Simulation summary

Formula  Case  Functional  Remark  Result
surface reaction CH4(a) → CH3(a) + H(a) on Ir(211) at a pre-existing CH3 coverage of 8.2 nm⁻²  supercell area of 1.09 nm²  rev-vdW-DF2  not checked against measurements  reaction energy (each species adsorbed separately) 0.73 eV
β-Si3N4(0001) with 6.0 NH2 and 6.0 NH per nm²  etch step (*N)2(*NH)SiCl + HCl(g) → (*N)(*NH)SiCl2 + *NH (HCl breaking the Si-N back bond (to *N)), 1.50 nm² cell  r2SCAN+rVV10  charges from the smooth valence density  total Bader charge of the atoms that came from the gas (with the products adsorbed) -0.29 e
the gas-phase protolysis Mo((CH3)3CN)2(N(CH3)2)2 + CH3CH(CH3)OH → Mo(CH3CH(CH3)O)((CH3)3CN)2(N(CH3)2) + HN(CH3)2  -  PBE0-D3(BJ)//ωB97X-D3(BJ)  the same calculation in ωB97M-V missed its lab check on activation energies  activation enthalpy at 298 K (from separated reactants, singlet path) 1.5 kJ/mol
monoclinic hafnia  Al_{Hf}-Cu_{i}, charge +1, spin 1/2, about C1 symmetry, nucleus: Cu with 5 O at 1.90 to 2.30 Å, 1 Al at 2.49 Å and 1 Hf at 2.69 Å, part of the defect and with the most spin  DD-PBE0 on HSE06 geometries  transition-metal guests' couplings missed their lab check; much of the isotropic part may be the PAW potential's error; the orbital term is left out, and may be large  isotropic ⁶³Cu hyperfine coupling a -323 MHz
wurtzite CaO alloyed with Zn, 2 Zn for Ca in 16 formula units  one SQS, stress-free, space group Pm  r2SCAN+rVV10  not checked against measurements; the wurtzite cell's phonons weren't tested  mean bond length of Ca 2.304 Å; effective coordination number of Ca 4.9; mean bond length of Zn 2.071 Å; effective coordination number of Zn 3.9
diamond (carbon)  Ag_{C}, charge +2, spin 1/2, about C3v symmetry, nucleus: C with 4 C at 1.49 to 1.56 Å and 1 Ag at 2.53 Å, 1.49 Å from the atom with the most spin, mean of 3 alike  r2SCAN on HSE06 geometries  -  net spin on the atom (in its Voronoi cell) 0.000 electrons
polar Pca2₁ phase of HfO2 with 12.5 cat.% Al and compensating vacancies on 3.12% of O sites  Hf28Al4O62 SQS supercell, one configuration, matched to the polar phase's (001) plane at -2% biaxial strain, own lowest-energy orientation  PBEsol  not checked against measurements  computed band gap (counting any defect levels) 3.84 eV
amorphous Ga-Zn-O with Ga:Zn = 1:5  O atom (bonded to 1 Ga and 2 Zn; 2.79 Å from the defect) at an O vacancy (charge 0; the missing O was bonded to 2 Ga and 1 Zn; nearest metals Ga at 1.6 Å, Ga at 1.8 Å, Zn at 2.5 Å, Zn at 3.0 Å and Zn at 3.4 Å)  r2SCAN  such values missed their lab check; a learned potential made the glass  quadrupole coupling C_Q of ¹⁷O 4.94 MHz; field-gradient asymmetry η 0.64
a shorted capacitor of tetragonal (P4mm) KNbO3 (001) between Pt(001) electrodes  16 cation planes thick, ending in NbO2 below and KO above, fcc Pt strained to fit the film, abrupt single-domain model, polarized toward the top interface  RPBE on r2SCAN+rVV10 geometries  not checked against measurements; a band edge is near the Fermi level in r2SCAN+rVV10, so carriers may spill into the film  out-of-plane electric field in the film (negative if it opposes the polarization) -0.1 MV/cm
elementary step *NiI → *Ni + *I on the Al-terminated (100) surface of NiAl  -  RPBE//rev-vdW-DF2  this method puts whole depositions too far uphill  reaction energy (each species adsorbed separately) 0.09 eV
self-trapped holes (a peroxide at charge +2) in amorphous Ga-Zn oxide (Ga:Zn = 2:1)  charge +2, as a peroxide ion, with O bonded to Ga at 1.89 Å, Zn at 2.02 Å, Zn at 2.39 Å, and O bonded to Zn at 2.04 Å, Zn at 2.07 Å  r2SCAN  a learned potential made the glass; the holes would rather be in the valence band  O-O bond length 1.494 Å; highest harmonic wavenumber of the defect's atoms, with the host held 873 cm-1; mean Bader charge of that O -0.71 e
diamond cubic silicon  Sn_{Si}-N_{i}, total magnetic moment 0 μB for q = +1 and 1 μB for q = 0  DD-r2SCAN  such values missed their lab check  relaxation energy (charge +1, from the geometry of charge 0) 0.11 eV; Huang Rhys factor (charge +1, from the geometry of charge 0) 5.4; effective phonon energy (charge +1, along the +1/0 configuration coordinate) 20 meV; relaxation energy (charge 0, from the geometry of charge +1) 0.11 eV; Huang Rhys factor (charge 0, from the geometry of charge +1) 5.4; effective phonon energy (charge 0, along the +1/0 configuration coordinate) 20 meV